crystal & system & theory & remark & result \\
\hline
amorphous Al2O3 with 7.2 OH per nm² & reaction [C5H7O2]* + MoCl5 → Cl* + [C5H7O2]MoCl4* at a full inhibitor layer of acetylacetone (enol) (bound by Hacac + OH* → C5H7O2* + H2O; 3.6 per nm²), less one molecule per cell,, 1.11 nm² cell & HSE06-D3(BJ)//r2SCAN+rVV10 & not checked against measurements; an unconfirmed saddle; its electronic state is in doubt; one patch of a glass that a learned potential made; the slab has a lower form & transition-state energy referenced to the reactants at infinite separation 1.17 eV; E$_{TS}$ − E$_{IS}$, with the adsorbed state as initial state (IS) 1.92 eV \\
clean (110) facet of W & reaction [C4H10O3P]H* + HfCp(NMe2)3 → [C4H10O3P]Hf(C5H5)(NMe2)2* + HNMe2 (HfCp(NMe2)3 = (cyclopentadienyl)tris(dimethylamido)hafnium) at a full inhibitor layer of butylphosphonic acid (bound by BuPO3H2 → PC4H10O3* + ½ H2; 5.4 per nm²), less one molecule per cell,, 1.48 nm² supercell & rev-vdW-DF2//r2SCAN+rVV10 & not checked against measurements; a higher saddle may lie on the way; an unconfirmed saddle; the reference layer relaxed to a lower form & transition-state energy referenced to the reactants at infinite separation 1.09 eV; E$_{TS}$ − E$_{IS}$, with the adsorbed state as initial state (IS) 1.59 eV \\
non-crystalline HfO$_2$ with 6.7 surface OH groups per square nanometer & reaction Hf(NMe2)4 → HfC8H24N4(H)* (in which the surface's O-H bond parts, with what it took from the surface in brackets; Hf(NMe2)4 = tetrakis(dimethylamido)hafnium) at a full inhibitor layer of 1,3-dimethylimidazol-2-ylidene (bound by IMe + H* → C5H9N2*; 0.8 per nm²), 1.19 nm² supercell & HSE06-D3(BJ)//r2SCAN+rVV10 & not checked against measurements; one patch of a glass that a learned potential made & transition-state energy referenced to the reactants at infinite separation -1.42 eV; shift of the transition-state energy by the inhibitor, inhibited less uninhibited surface, each at its best site 1.05 eV \\
clean (0001) facet of Ru & reaction CoCp(CO)2 → CoCp(CO)2* (between the inhibitors; CoCp(CO)2 = dicarbonyl(cyclopentadienyl)cobalt) at a full inhibitor layer of bis(dimethylamino)dimethylsilane (bound by SiMe2(NMe2)2 → SiC6H17N2* + ½ H2; 1.9 per nm²), 1.57 nm² supercell & rev-vdW-DF2//r2SCAN+rVV10 & not checked against measurements; the inhibitors move aside, over an unknown barrier; the top may be a constrained point on the way into the layer & transition-state energy referenced to the reactants at infinite separation -0.10 eV; E$_{TS}$ − E$_{IS}$, with the adsorbed state as initial state (IS) 0.36 eV \\
amorphous Si$_3$N$_4$ with 4.3 NH$_2$ and 4.3 NH per 100 Å² of surface & reaction RuO4 → RuO4* (in which the surface's Si-N bond parts) at a full inhibitor layer of benzenethiol (bound by PhSH + NH2* → C6H5S* + NH3; 3.4 per nm²), less one molecule per cell,, 1.16 nm² supercell & optB88-vdW//r2SCAN+rVV10 & not checked against measurements; a higher saddle may lie on the way; from a constrained structure, not a true saddle; its edge-sharing tetrahedra may be unusually reactive; one patch of a glass that a learned potential made; the slab has a lower form & transition-state energy referenced to the reactants at infinite separation 2.11 eV; E$_{TS}$ − E$_{IS}$, with the adsorbed state as initial state (IS) 2.71 eV; shift of the transition-state energy by the inhibitor, inhibited less uninhibited surface, each at its best site 1.93 eV \\
borophosphosilicate glass with three B and two P to 14 Si (modelled as Si28B6P4O75) & reaction P-O + H2O → P-OH + H-O of one molecule with one P-O bond, at one 1.58 Å bond picked for a low product, with the attacked P bonded to 4 O, and the leaving O to 1 P and 1 Si at an angle of 122° to the bond & r2SCAN+rVV10 & barely checked against measurements; the glass is a bond-switching model; other bonds change too; probably about 0.2 eV too low, to judge by coupled cluster on molecules & transition-state energy relative to the gas-phase molecule and pristine glass 1.20 eV; activation energy E$_a$ from the lowest-energy pre-reaction state at the bond 1.82 eV \\
amorphous SiO2 with 4.1 OH per nm² & reaction [C2H3O2]* + MoCl5 → Cl* + [C2H3O2]MoCl4 at a full inhibitor layer of acetic acid (bound by AcOH + OH* → C2H3O2* + H2O; 3.4 per nm²), less one molecule per cell,, 1.45 nm² cell & HSE06-D3(BJ)//r2SCAN+rVV10 & not checked against measurements; an unconfirmed saddle; one patch of a glass that a learned potential made; the slab has a lower form & transition-state energy referenced to the reactants at infinite separation 0.69 eV; E$_{TS}$ − E$_{IS}$, with the adsorbed state as initial state (IS) 1.79 eV \\
clean (111) facet of Cu & reaction [C6H13S]* + HfCp(NMe2)3 → NMe2* + [C6H13S]Hf(C5H5)(NMe2)2 (HfCp(NMe2)3 = (cyclopentadienyl)tris(dimethylamido)hafnium) at a full inhibitor layer of hexanethiol (bound by HexSH → C6H13S* + ½ H2; 6.1 per nm²), less one molecule per cell,, 1.48 nm² supercell & rev-vdW-DF2//r2SCAN+rVV10 & not checked against measurements; a lower path may exist; a surface atom is drawn up, over an unknown barrier; an inhibitor lifts off the surface, over an unknown barrier; from a constrained structure, not a true saddle & transition-state energy referenced to the reactants at infinite separation 5.39 eV; E$_{TS}$ − E$_{IS}$, with the adsorbed state as initial state (IS) 5.91 eV \\